Simulation summary

1. Ti5Si3 (space group P63/mcm), Mo migration by the vacancy mechanism, on Ti's site, paired with a vacancy of Ti, rich limits set by the pure elements or spontaneous vacancies, ignoring other compounds: optB86b-vdW on r²SCAN geometries (remark: the same calculation in r2SCAN missed its lab check; a lower path may be missing; diffusion in real samples may be far faster) activation energy of diffusion with equilibrium vacancies, Ti-rich 5.82 eV, activation energy of diffusion with equilibrium vacancies, Si-rich 4.57 eV
2. hexagonal molybdenum monocarbide (space group P-6m2), Al diffusion via vacancies, C sublattice, paired with V_C, rich limits at the elemental references or the onset of spontaneous vacancy formation, other compounds not considered: r²SCAN (remark: this method missed its lab check; an upper bound; diffusion in real samples may be far faster) activation energy of diffusion with equilibrium vacancies, Mo-rich 3.75 eV, activation energy of diffusion with equilibrium vacancies, C-rich 4.18 eV
3. hexagonal tantalum mononitride (space group P-6m2), W diffusion via vacancies, Ta sublattice, paired with V_Ta, rich limits at the elemental references or the onset of spontaneous vacancy formation, other compounds not considered: r²SCAN (remark: this method missed its lab check; diffusion in real samples may be far faster) activation energy of diffusion with equilibrium vacancies, Ta-rich 7.24 eV, activation energy of diffusion with equilibrium vacancies, N-rich 4.58 eV
4. tetragonal titanium trialuminide (space group I4/mmm), Au diffusion via vacancies, Al sublattice, paired with V_Al, rich limits at the elemental references or the onset of spontaneous vacancy formation, other compounds not considered: optB86b-vdW on r²SCAN geometries (remark: the same calculation in r2SCAN missed its lab check; diffusion in real samples may be far faster) activation energy of diffusion with equilibrium vacancies, Ti-rich 2.79 eV, activation energy of diffusion with equilibrium vacancies, Al-rich 3.32 eV
5. cubic hafnium mononitride (space group Fm-3m), Na diffusion via vacancies, Hf sublattice, paired with V_Hf, rich limits at the elemental references or the onset of spontaneous vacancy formation, other compounds not considered: optB86b-vdW on r²SCAN geometries (remark: the same calculation in r2SCAN missed its lab check; diffusion in real samples may be far faster) activation energy of diffusion with equilibrium vacancies, Hf-rich 5.83 eV, activation energy of diffusion with equilibrium vacancies, N-rich 4.18 eV
6. cubic tantalum metal (space group Im-3m), Co diffusion via vacancies, substitutional on the Ta site, paired with V_Ta: PBEsol on r²SCAN geometries (remark: the same calculation in r2SCAN missed its lab check on differences between solutes) activation energy for diffusion including vacancy formation, thermal equilibrium vacancies 4.46 eV, E<sub>a</sub> for diffusion at constant c<sub>v</sub> 1.18 eV
7. hexagonal tantalum disilicide (space group P6<sub>2</sub>22), Zn diffusion via vacancies, Si sublattice, paired with V_Si, rich limits at the elemental references or the onset of spontaneous vacancy formation, other compounds not considered: PBEsol on r²SCAN geometries (remark: the same calculation in r2SCAN missed its lab check; diffusion in real samples may be far faster) activation energy of diffusion with equilibrium vacancies, Ta-rich 2.31 eV, activation energy of diffusion with equilibrium vacancies, Si-rich 3.18 eV
8. trigonal divanadium nitride (space group P-31m), Al diffusion via vacancies, substitutional on the V site, paired with a V vacancy, chemical potentials limited by the elemental phases or spontaneous vacancy formation, competing compounds neglected: PBEsol on r²SCAN geometries (remark: the same calculation in r2SCAN missed its lab check; diffusion in real samples may be far faster) activation energy of diffusion with equilibrium vacancies, V-rich 5.58 eV, activation energy of diffusion with equilibrium vacancies, N-rich 3.89 eV
9. cubic nickel monoaluminide (space group Pm-3m), Ge diffusion via vacancies, Al sublattice, paired with V_Al, rich limits at the elemental references or the onset of spontaneous vacancy formation, other compounds not considered: RPBE on r²SCAN geometries (remark: the same calculation in r2SCAN missed its lab check; an upper bound; diffusion in real samples may be far faster) activation energy of diffusion with equilibrium vacancies, Ni-rich 2.34 eV, activation energy of diffusion with equilibrium vacancies, Al-rich 3.39 eV
10. tetragonal copper dialuminide (space group I4/mcm), Ni diffusion via vacancies, Al sublattice, paired with V_Al, rich limits at the elemental references or the onset of spontaneous vacancy formation, other compounds not considered: r²SCAN (remark: this method missed its lab check; diffusion in real samples may be far faster) activation energy of diffusion with equilibrium vacancies, Cu-rich 1.80 eV, activation energy of diffusion with equilibrium vacancies, Al-rich 2.04 eV
11. hexagonal zirconium boride (space group P6/mmm), Ru diffusion via vacancies, Zr sublattice, paired with V_Zr, rich limits at the elemental references or the onset of spontaneous vacancy formation, other compounds not considered: optB86b-vdW on r²SCAN geometries (remark: the same calculation in r2SCAN missed its lab check; may not be converged with the cell's size; an upper bound; diffusion in real samples may be far faster) activation energy of diffusion with equilibrium vacancies, Zr-rich 9.84 eV, activation energy of diffusion with equilibrium vacancies, B-rich 6.68 eV
12. hexagonal titanium silicocarbide (space group P6<sub>3</sub>/mmc), Cu diffusion via vacancies, substitutional on the Si site, paired with V_Si: RPBE on r²SCAN geometries (remark: the same calculation in r2SCAN missed its lab check; diffusion in real samples may be far faster) activation energy of diffusion with equilibrium vacancies, referenced to bulk Si 2.74 eV
13. hexagonal titanium diboride (space group P6/mmm), Ag diffusion via vacancies, Ti sublattice, paired with V_Ti, rich limits at the elemental references or the onset of spontaneous vacancy formation, other compounds not considered: optB86b-vdW on r²SCAN geometries (remark: the same calculation in r2SCAN missed its lab check; may not be converged with the cell's size; diffusion in real samples may be far faster) activation energy of diffusion with equilibrium vacancies, Ti-rich 10.28 eV, activation energy of diffusion with equilibrium vacancies, B-rich 6.99 eV
14. cubic titanium mononitride (space group Fm-3m), Si diffusion via vacancies, N sublattice, paired with V_N, rich limits at the elemental references or the onset of spontaneous vacancy formation, other compounds not considered: PBEsol on r²SCAN geometries (remark: the same calculation in r2SCAN missed its lab check; diffusion in real samples may be far faster) activation energy of diffusion with equilibrium vacancies, Ti-rich 2.49 eV, activation energy of diffusion with equilibrium vacancies, N-rich 5.03 eV
15. cubic molybdenum (space group Im-3m), Nb diffusion via vacancies, substitutional on the Mo site, paired with V_Mo: PBEsol on r²SCAN geometries (remark: the same calculation in r2SCAN missed its lab check on differences between solutes) activation energy for diffusion including vacancy formation, thermal equilibrium vacancies 4.25 eV, E<sub>a</sub> for diffusion at constant c<sub>v</sub> 1.27 eV
16. hexagonal ruthenium metal (space group P6<sub>3</sub>/mmc), Na diffusion via vacancies, substitutional on the Ru site, paired with V_Ru: r²SCAN (remark: this method missed its lab check on differences between solutes) activation energy for diffusion including vacancy formation, thermal equilibrium vacancies 4.55 eV, E<sub>a</sub> for diffusion at constant c<sub>v</sub> 1.74 eV
17. tetragonal tungsten silicide (space group I4/mmm), Au diffusion via vacancies, W sublattice, paired with V_W, rich limits at the elemental references or the onset of spontaneous vacancy formation, other compounds not considered: RPBE on r²SCAN geometries (remark: the same calculation in r2SCAN missed its lab check; may not be converged with the cell's size; an upper bound; diffusion in real samples may be far faster) activation energy of diffusion with equilibrium vacancies, W-rich 8.82 eV, activation energy of diffusion with equilibrium vacancies, Si-rich 7.91 eV
18. cubic tantalum monocarbide (space group Fm-3m), Si diffusion via vacancies, Ta sublattice, paired with V_Ta, rich limits at the elemental references or the onset of spontaneous vacancy formation, other compounds not considered: r²SCAN (remark: this method missed its lab check; a saddle isn't fully relaxed; diffusion in real samples may be far faster) activation energy of diffusion with equilibrium vacancies, Ta-rich 6.77 eV, activation energy of diffusion with equilibrium vacancies, C-rich 6.14 eV
19. tetragonal moly disilicide (space group I4/mmm), Ge diffusion via vacancies, Si sublattice, paired with V_Si, rich limits at the elemental references or the onset of spontaneous vacancy formation, other compounds not considered: r²SCAN (remark: this method missed its lab check; may not be converged with the cell's size; diffusion in real samples may be far faster) activation energy of diffusion with equilibrium vacancies, Mo-rich 2.20 eV, activation energy of diffusion with equilibrium vacancies, Si-rich 2.91 eV
20. tetragonal dititanium nitride (space group P4<sub>2</sub>/mnm), migration of the Ti vacancy, self-diffusion, chemical potentials bounded by the elemental phases or spontaneous vacancy formation, competing compounds not considered: optB86b-vdW on r²SCAN geometries (remark: the same calculation in r2SCAN missed its lab check; diffusion in real samples may be far faster) activation energy of diffusion with equilibrium vacancies, Ti-rich 6.21 eV, activation energy of diffusion with equilibrium vacancies, N-rich 4.04 eV
21. NbC (space group Fm-3m), Co migration by the vacancy mechanism, on Nb's site, paired with a vacancy of Nb, rich limits set by the pure elements or spontaneous vacancies, ignoring other compounds: optB86b-vdW on r²SCAN geometries (remark: the same calculation in r2SCAN missed its lab check; a lower path may be missing; diffusion in real samples may be far faster) activation energy of diffusion with equilibrium vacancies, Nb-rich 7.25 eV, activation energy of diffusion with equilibrium vacancies, C-rich 7.13 eV
22. orthorhombic titanium disilicide (space group Fddd), W diffusion via vacancies, replacing titanium, paired with a vacancy on the Ti sublattice, a shortest and c longest axis, rich limits from elemental solids or vacancy formation energy falling to zero, secondary compounds ignored: PBEsol on r²SCAN geometries (remark: the same calculation in r2SCAN missed its lab check; diffusion in real samples may be far faster) activation energy of diffusion with equilibrium vacancies, Ti-rich 9.58 eV, activation energy of diffusion with equilibrium vacancies, Si-rich 7.57 eV
23. tetragonal iridium dioxide (space group P4<sub>2</sub>/mnm), Al diffusion via vacancies, Ir sublattice, paired with V_Ir, rich limits at the elemental references or the onset of spontaneous vacancy formation, other compounds not considered: optB86b-vdW on r²SCAN geometries (remark: the same calculation in r2SCAN missed its lab check; diffusion in real samples may be far faster) activation energy of diffusion with equilibrium vacancies, Ir-rich 7.60 eV, activation energy of diffusion with equilibrium vacancies, O-rich 4.76 eV
24. trigonal ditantalum carbide (space group P-3m1), Cu diffusion via vacancies, Ta sublattice, paired with V_Ta, rich limits at the elemental references or the onset of spontaneous vacancy formation, other compounds not considered: optB86b-vdW on r²SCAN geometries (remark: the same calculation in r2SCAN missed its lab check; diffusion in real samples may be far faster) activation energy of diffusion with equilibrium vacancies, Ta-rich 7.66 eV, activation energy of diffusion with equilibrium vacancies, C-rich 6.67 eV